Formula & Space group & Theory & Mean atomic volume [A^3/atom] \\
\hline
orthorhombic TiNb & Cmmm & GGA-PBEsol & 17 \\